Computed values

Si₃Ge (P-4m2) doped with aluminum to 1.9×10²⁰ cm⁻³ (1.56% of the germanium sites), non-SOC calculation, ordered alloy host at its undoped r2SCAN lattice constants, periodic neutral impurity array by r2SCAN (remark: not checked against measurements) -> Fermi velocity relative to that of the undoped band, corrected for supercell zone folding 0.98, unfolded spectral weight at the Fermi wave vector k_F 84 %, Al character of the band at the Fermi surface 1.6 %, band weight on replaced host atom (undoped, at FS) 0.6 %
the gas-phase dissociative electron attachment e⁻ + InH2Et → InH2⁻ + C2H5 by ωB97M-V//ωB97X-D3(BJ) (remark: not checked against measurements) -> E_th (thermochemical, 0 K) 1.15 eV
Ni3B [Pnma], r2SCAN structure, axes c < a < b by r2SCAN + Boltzmann transport with a constant mean free path (remark: not checked against measurements) -> transverse orbital magnetoresistance Δρ/ρ at Bλ = 100 T nm (averaged over three axes) 2.0 %, transverse orbital magnetoresistance Δρ/ρ at Bλ = 1000 T nm (averaged over three axes) 41 %, orbital contribution to the longitudinal magnetoresistance at Bλ = 100 T nm, averaged over x, y and z 1.1 %, orbital contribution to the longitudinal magnetoresistance at Bλ = 1000 T nm, averaged over x, y and z 21 %
O vacancy near the Al₂O₃/As-terminated In₀.₅Ga₀.₅As(001) interface, 4.1 Å into the amorphous Al2O3 from interface 1, the upper As-terminated (001) face of In0.5Ga0.5As against Al2O3, at a site bonded to 3 Al, Fermi level at the VBM of In0.5Ga0.5As, against O2 molecules by r2SCAN (remark: one site in one model; not converged with the cell's size; not checked against measurements) -> defect formation energy in charge state 0 6.51 eV
metal-insulator-metal stack of monoclinic (010) HfO₂ with (001) TiN electrodes, Hf atom (bonded to 6 O at 1.96 to 2.25 Å and 1 N at 2.88 Å; 2.8 Å from the defect's centre; 2.8 Å into the monoclinic HfO2(010) from the electrode's outer plane) at an O vacancy (2.0 Å into the monoclinic HfO2(010) from the electrode's outer plane) in a stack by LAK ΔSCF on r2SCAN geometries (remark: atoms' shifts narrowly missed their lab check; one small model of the interface; the stack has a lower, rebuilt form; without the defect, a final state screened by an electron from the metal, up to 1 eV under the poorly screened one; the frozen core made Hf's shifts 21% too large in test molecules) -> defect-induced shift in the Hf 4f binding energy of the same atom -0.51 eV
Si–H bond cleavage in SiH₃-H by F⁻ in aqueous solution, 3 added explicit waters, c(etchant) = 1 mol/L, along the associative path by DLPNO-CCSD(T)/CBS//B3LYP-D4 plus ωB97M-V/SMD solvation (remark: this method missed its lab check; the change with temperature is unreliable) -> lg(k/s⁻¹) per bond from Eyring theory at 80 °C and c(etchant) = 1 mol/L -5.4
HfO₂(1̄11) (monoclinic, hydroxylated, terminal OH 2.3/nm², bridging OH 2.3/nm²), band of the O-H stretch of hydrogen-bonded OH bonded to two Hf (2 modes per cell) at the reacting site before the step O-H* + MoO2Cl2 → O-MoO2Cl* + HCl, 1.3 nm² supercell by rev-vdW-DF2 -> mean internuclear distance r of the bonds taking part in the stretch 1.012 Å
ferroelectric o-phase (Pca21) Hf₀.₅Zr₀.₅O₂ (111) layer between two grounded Ru (0001) contacts, 6 cation planes thick, ordered alloy, hcp Ru strained to fit the film, abrupt single-domain model, polarization counted from cubic fluorite, with 1 O added for each outermost cation at its top interface by PBEsol on r2SCAN+rVV10 geometries (remark: not checked against measurements) -> Δ[(φ_n,top + φ_n,bottom)/2] between polarization states (up − down) -0.06 eV, energy asymmetry between the polar states, E(P_up) − E(P_down) -0.48 J/m2
wet-chemical scission of the organosilicate low-k model compound SiF₃–CH₃ at its Si–C bond by F⁻ plus NH₄⁺ in aqueous medium, 3 additional explicit water molecules, 1 M preassociated etchant, associative pathway by ωB97M-V/SMD//B3LYP-D4 (remark: this method missed its lab check) -> electronic energy of the product complex relative to the isolated reactants -157.8 kJ/mol
phenol adsorbed on bare W(110), coverage 0.88 per nm², intact by rev-vdW-DF2 (remark: the same calculation in r2SCAN+rVV10 missed its lab check) -> adsorption energy (negative if bound) -2.71 eV
θ-Al₂O₃ [C2/m, No. 12], V(Al), charge +2, spin 3/2, on the Al site with 4 O at a mean 1.77 Å, about C1 symmetry, nucleus: O with 1 O at 1.32 Å and 2 Al at 1.92 to 2.10 Å, 5.35 Å from the atom with the most spin by HSE06 (remark: a lower, rearranged state exists; the state is in doubt; the ground state is unsure) -> ¹⁷O isotropic hyperfine coupling constant -10.8 MHz, anisotropic part b of the ¹⁷O hyperfine interaction (A∥ = a_iso + 2b) -19.0 MHz, ¹⁷O C_Q -14.5 MHz, electric field gradient asymmetry parameter 0.42, Voronoi atomic spin population ρ 0.307 electrons, net s-electron spin within the atom's projector augmented-wave sphere 0.006 electrons
tetragonal (P42/nmc) ZrO₂ co-doped with 3.12 at.% Sc and 3.12 at.% Nb (cation basis), σ = 0, single SQS configuration, Zr₃₀ScNbO₆₄ by HSE06 (remark: not checked against measurements) -> average ion-clamped dielectric constant ε_∞ 4.75
gaseous Ti(NEtMe)3⁻, triplet, anion of: tris(ethylmethylamido)titanium by ωB97M-V//ωB97X-D3(BJ) (remark: the singlet is spin-contaminated, so the true gap is probably about twice this) -> relative electronic energy of the singlet (triplet = 0) 0.20 eV
amorphous SiO₂ with 4.1 OH/nm², diethylzinc adsorbed on a full inhibitor layer of (dimethylamino)trimethylsilane (bound by SiMe3(NMe2) + H* → SiC3H9* + C2H7N; 2.8 per nm²), less one molecule per cell,, 10 Pa gas pressure, 1.45 nm² cell by transition-state theory on ωB97M-V//r2SCAN+rVV10 (remark: not checked against measurements; one patch of a glass that a learned potential made; the slab has a lower form; with estimated vibrations) -> log₁₀ of the equilibrium fractional surface coverage of the undissociated molecule at 250 °C, reactions excluded -5.7
an isolated pair of neutral Ca atoms, lowest electronic state found, head-on collision, by centre-of-mass energy by scalar-relativistic ωB97M-V (remark: not checked against measurements) -> minimum approach distance at an energy of 1 eV 3.008 Å, minimum approach distance at an energy of 3 eV 2.316 Å, minimum approach distance at an energy of 10 eV 1.698 Å, minimum approach distance at an energy of 30 eV 1.336 Å, minimum approach distance at an energy of 100 eV 0.979 Å, minimum approach distance at an energy of 300 eV 0.725 Å
β-Si₃N₄(0001) surface with 6.0 NH₂ and 6.0 NH groups per nm², adsorbed product of the step N-H* + SiH(NMe2)3 → N-SiH(NMe2)2* + HNMe2, adsorbed at an areal density of 0.67/nm² by r2SCAN on r2SCAN+rVV10 geometries (remark: the product may have lower forms) -> ΔE_vac (adsorbate-covered minus adsorbate-free surface) 0.07 eV
clean TiN (100) facet, reaction Mo(PhEt)2 → Mo(PhEt)* + PhEt* (Mo(PhEt)2 = bis(ethylbenzene)molybdenum) at a full inhibitor layer of 3-hexyne (bound by hexyne → C6H9* + ½ H2; 2.8 per nm²), less one molecule per cell,, 1.78 nm² surface unit cell by optB88-vdW//r2SCAN+rVV10 (remark: not checked against measurements; a structure isn't fully relaxed; other bonds change too; the inhibitors move aside, over an unknown barrier) -> ΔE_rxn (separated reactants → adsorbed products) -1.10 eV
gas-phase dissociative electron attachment e⁻ + MgMe(NH2) → MgMe⁻ + NH2 by B2GP-PLYP-D3(BJ)//ωB97X-D3(BJ) (remark: not checked against measurements) -> E_th (thermochemical, 0 K) 2.78 eV
inward diffusion of H at the Ru/Si-terminated CsCl-type RuSi(110) surface, 1.4 H atoms/nm², from its most stable site on the surface to that up to 2.15 Å deep by rev-vdW-DF2 (remark: not checked against measurements) -> overall activation energy (no ZPE) 1.17 eV, ZPE correction to E_a -0.08 eV, attempt frequency ν_0 (T = 300 °C) 7.6e+12 s⁻¹
otherwise Cl-terminated Si(001)-(2×1), reaction SiH3CH3(g) → SiH2CH3* + H* (dissociative adsorption) at the two atoms of one dimer (bare Si and bare Si), surface cell area 2.36 nm² by transition-state theory on HSE06-D3(BJ)//r2SCAN+rVV10 with a ωB97M-V cluster correction (remark: r2SCAN+rVV10 missed its lab check on barriers) -> log10 of the rate in s⁻¹ per unoccupied site for gas-phase reactant at 1 Torr crossing the barrier at 400 °C 4.4, log10 of the rate in s⁻¹ per unoccupied site for gas-phase reactant at 1 Torr crossing the barrier at 600 °C 3.8, log10 of the rate in s⁻¹ per unoccupied site for gas-phase reactant at 1 Torr crossing the barrier at 800 °C 3.5, log10 of the rate in s⁻¹ per unoccupied site for gas-phase reactant at 1 Torr crossing the barrier at 1000 °C 3.3, lg(k/s⁻¹), adsorbed state → TS, at 400 °C 9.5, lg(k/s⁻¹), adsorbed state → TS, at 600 °C 10.2
gas-phase dissociative ionization e⁻ + MoCl4(NMe2) → MoCl3(NMe2) + Cl⁺ + 2 e⁻ by ωB97M-V//ωB97X-D3(BJ) (remark: not checked against measurements) -> E_th (thermochemical, 0 K) 15.16 eV
the gas-phase dissociative electron attachment e⁻ + HfOF → HfO⁻ + F by CCSD(T)//ωB97X-D3(BJ) (remark: not checked against measurements) -> E_th (thermochemical, 0 K) 5.12 eV
Si-H cleavage by H2O(l) in Si(SiH₃)F₂-H (cluster model for Si), microsolvated by 3 additional waters, in pure water, associative channel, not the lowest located by DLPNO-CCSD(T)/CBS//B3LYP-D4 plus ωB97M-V/SMD solvation (remark: this method missed its lab check) -> Gibbs free energy barrier at 25 °C (largest rise from the reactants or any preceding minimum) 80.8 kJ/mol
Mo₃Al [Pm3̄n, No. 223], suspended (111)-oriented film, 0.75 nm in thickness,, conduction along [12̄1] at 300 K, 11 layers of atoms, each face ending in aluminum by RPBE on rescaled r2SCAN geometries (remark: not checked against measurements) -> ballistic conductance divided by width (G_b/W) 2.14 G₀/nm, specific ballistic conductance G_b/A 0.219 ×10¹⁵ S/m², conductance per unit cross section relative to bulk in the ballistic limit 0.428, electrical conductivity normalized to the bulk value for the same constant relaxation time 0.114